Computed values

When the reaction O-SiH2(NEt2)* + O3 → O-SiH2(NEtCHMe-OOOH)* (oxidant's insertion; following O-H* + SiH2(NEt2)2 → O-SiH2(NEt2)* + HNEt2; the grafted Si is bonded to one O of the surface) on α-cristobalite SiO2(101) surface with a single-silanol density of 4.9 nm⁻² (surface cell area 1.63 nm²) is calculated with r2SCAN+rVV10 (remark: other bonds change too), the length of the new C-O bond in the product is 1.49 Å and the length of the new H-O bond in the product is 0.97 Å.

When a Cl atom (in ClMoO2; bonded to Mo) of the adsorbed product of the step C-H* + MoO2Cl2 → C-MoO2Cl* + HCl on diamond(111), with one H on each top C atom (surface coverage 1.14 nm⁻²) is calculated with r2SCAN ΔSCF on r2SCAN+rVV10 geometries (remark: not checked against measurements; the product may have lower forms; less sure, as electrons probably drifted into a level that the hole pulls down), the core-level Cl 2p3/2 binding-energy shift (relative to Cl bonded to Mo in gaseous MoO2Cl2) is -3.12 eV and the final-state (screening) part of the Cl 2p3/2 shift (relative to Cl bonded to Mo in gaseous MoO2Cl2) is -1.67 eV.

When an O atom (bonded to 2 In and 2 Ga; 3.64 Å from the defect) at an O vacancy (charge 0; the missing O was bonded to 1 In and 2 Ga; nearest metals In at 1.8 Å, Ga at 1.8 Å, Ga at 2.7 Å, Ga at 3.0 Å and In at 3.6 Å) in amorphous indium-gallium oxide (2:1 In:Ga) is calculated with HSE06 on r2SCAN geometries (remark: such values missed their lab check; a learned potential made the glass; the structure isn't a minimum in HSE06; it may ionize in a larger cell), the quadrupole coupling C_Q of ¹⁷O is 1.56 MHz.

When a normal Si–Si bond in the vicinity of the Si0.5Ge0.5(001)/SiO2 interface (Si0.5Ge0.5 at the in-plane lattice constant of Si) (1.5 Å into the Si0.5Ge0.5 from interface 1, at a site bonded to 1 Ge + 1 O + 2 Si, Fermi level at the VBM of Si0.5Ge0.5) is calculated with HISS (remark: one site in one model; not checked against measurements), the formation energy from the neutral site as built (charge +2) is 2.07 eV, the formation energy from the neutral site as built (charge 0) is 0.00 eV and the formation energy from the neutral site as built (charge -1) is 1.22 eV.

We ran rev-vdW-DF2 on the reaction Ru(Me-amd)2(CO)2* → Ru(CH3NC(CH3)NCH2)(Me-amd)(CO)2* + H* on Ru(0001) precovered with 5.0 H per nm² (1.59 nm² cell, Me-amd: N,N'-dimethylacetamidinate) (remark: this method missed its lab check on clean surfaces' barriers; the search may have missed a lower arrangement of the layer; the clean surface was searched harder than the layer) and found that its energy of the transition state less that on the clean surface, both relative to the gas is 0.21 eV.

We ran HSE06 on the Zr(Ga)-Li(Ga) associate in monoclinic gallium sesquioxide (charge 0, spin 1/2, on the Ga site with 4 O at a mean 1.84 Å and the Ga site with 6 O at a mean 2.00 Å, about C1 symmetry, nucleus: Ga with 4 O at 1.83 to 1.86 Å, 3.29 Å from the atom with the most spin) (remark: the isotropic part lacks core polarization) and found that its principal ⁶⁹Ga hyperfine value (smallest in size) is -16.1 MHz, its principal ⁶⁹Ga hyperfine value (middle in size) is -17.3 MHz and its principal ⁶⁹Ga hyperfine value (largest in size) is -17.7 MHz.

We ran r2SCAN+rVV10 on a shorted capacitor of polar (Pca21) Hf0.5Zr0.5O2 (001) between Ti-ended TiN(111) electrodes (8 cation planes thick, ordered alloy, rock-salt TiN strained to fit the film, abrupt single-domain model, polarization counted from cubic fluorite, with La in place of all the outermost cations and 1/2 O removed for each outermost cation at its top interface, polarized toward the top interface, at the interface that the polarization points away from) (remark: not checked against measurements) and found that its distance from the film's outermost cations to the electrode's first plane is 2.78 Å, its buckling of the electrode's first plane is 0.16 Å, its Bader charge of the nearer half of the electrode is 6.13 e/nm², its mean Bader charge of the film's outermost O is -1.40 e and its greatest height of the film's O beyond its outermost cations is 1.67 Å.

We ran RPBE ΔSCF on r2SCAN+rVV10 geometries on a surface Cu atom (bonded to 7 Cu, and to C of the adsorbate; 0.1 Å above the adsorbate-free surface's top heavy atom; Cu-Cu 2.48 to 2.53 Å, Cu-adsorbate C 1.82 Å) beside the adsorbed product of the step CoCp(CO)2 → Co(C5H5)(CO)* + CO* on bare Cu(110) surface (surface coverage 0.93 nm⁻²) (remark: its lab check passed, but had no case like this; the product may have lower forms) and found that its core-level Cu 2p3/2 binding energy (from the Fermi level, calibrated to one measured line) is 933.34 eV and its core-level Cu 2p3/2 binding-energy shift (relative to the substrate's own line) is 0.53 eV.